DFT results

Crystal, Space group, Theory, Result
Hf4In3, P6/mmm, r2SCAN, volume 22 Å³ per atom
SrHfTeO6, P-31c, r2SCAN, quadrupole coupling size (O) 6.18 MHz; highest NQR line (O) 1.84 MHz
K2TlCuCl5, P4/mmm, HSE06, calculated band gap 0.0 eV
Pd6Cu5Ge, "Immm, #71", r2SCAN, interband ε2 (3 eV) 9.9; interband ε2 (5 eV) 5.6